Calculated properties

Crystal, Functional, Remark, Result
lone Ni adatom on Ni(111) strained biaxially by −1.5%, RPBE, -, distance to the nearest Ni atom (at its lowest site) 2.32 Å; height above the clean surface's outermost atom (at its lowest site) 1.83 Å; Bader charge (at its lowest site) 0.09 e; magnitude of its Hirshfeld spin moment (at its lowest site) 0.90 μB; energy in the hcp hollow less that in the fcc hollow 0.013 eV
single Co adatom on a single pseudomorphic layer of Ni on Cu(100), PBEsol, the added element's arrangement is assumed, distance to the nearest Ni atom (at the easiest hop's saddle) 2.12 Å; height above the clean surface's outermost atom (at the easiest hop's saddle) 1.44 Å; Bader charge (at the easiest hop's saddle) 0.19 e; magnitude of its Hirshfeld spin moment (at the easiest hop's saddle) 2.16 μB